melt-quenched amorphous InGaZnO4 (quench rate 3 K/ps), O atom (neighbours Ga at 1.81 Å (which has 4 O), Zn at 1.94 Å (5 O), Zn at 1.99 Å (3 O); 2.85 Å from the defect) at an O vacancy (charge 0; the missing O was bonded to 1 In, 1 Ga and 1 Zn; nearest metals In at 1.7 Å, Zn at 2.0 Å, Ga at 2.1 Å, Zn at 2.8 Å and Ga at 3.1 Å), smeared by 1 eV, energy axis anchored to the peak position measured for ZnO; LAK with a full core hole on r2SCAN geometries (remark: such values missed their lab check; a learned potential made the glass; it may ionize in a larger cell); O K-edge absorption onset at a cross section of 0.25 Mb 531.49 eV; O K-edge XAS centroid (528–548 eV) 538.54 eV; energy of the 1st of 3 peaks in the oxygen K-edge X-ray absorption spectrum 535.1 eV; energy position of oxygen K-edge XANES peak 2 of 3 540.5 eV; O K-edge photoabsorption peak location (no. 3 of 3) 542.6 eV